Simulation summary

Q: What does rev-vdW-DF2 give for the reaction Ru(Me-amd)2(CO)2* → Ru(Me-amd)(CO)2* + Me-amd* on Ru(10-11) (Me-amd: N,N'-dimethylacetamidinate) (remark: a lower path, on which other bonds change too, may exist)?
A: The Ru-N distance in the transition state (breaking bond) is 2.71 Å, the magnitude of the transition state's imaginary frequency (rigid slab) is 120 cm-1, the net Bader charge on the adsorbate in the transition state is -1.31 e and the zero-point correction to the forward barrier is -0.03 eV.